[PBEsol on r2SCAN+rVV10 geometries] free-standing (001) slab of polar orthorhombic (Pca21) HfO2 with 3 cation layers, polar axis c, bare (remark: not checked against measurements): ΔE_bulk of the parent phase relative to the m-phase (P21/c) = 60.0 meV per cation
[PBEsol on r2SCAN+rVV10 geometries] Pbcn ZrO2 (100) slab in vacuum (4 cation layers), indexed on a 5.0 × 5.6 × 5.2 Å cell, bare (remark: not checked against measurements): ΔE_bulk of the parent phase relative to the m-phase (P21/c) = 159.5 meV per cation
[one-shot HSE06 on r2SCAN+rVV10 orbitals and geometries] free-standing (101) slab of polar orthorhombic (Pca21) Hf0.5Zr0.5O2 with 8 cation layers, polar axis c, Hf and Zr in alternate planes, with 2 × (O replaced by 2 F) on each face per 37 Å² cell (remark: not checked against measurements): ΔE_bulk of the parent phase relative to the m-phase (P21/c) = 66.1 meV per cation